Calculated properties

Crystal, Space group, System, Theory, Result
RhFeBi2O8, Cmmm, -, DFT-r2SCAN, cell volume per atom 12.2 Å3/atom
Mg2TaSe3, P-3m1, -, r2SCAN-L, cell volume per atom 19.3 Å3/atom
C₂CaO₆Sn, "R-3, no. 148", -, DFT-PBEsol, C13 61.05 GPa; C33 75.24 GPa; C44 27.84 GPa; Poisson's ratio (Voigt–Reuss–Hill average) 0.354; longitudinal acoustic velocity (polycrystalline average) 5.541 km/s; transverse acoustic velocity vT in polycrystalline form 2.634 km/s
CdO₄Zn₃, "R-3m, no. 166", -1% biaxial strain parallel to (0001), DFT-PBEsol, cell volume per atom 10.4 Å3/atom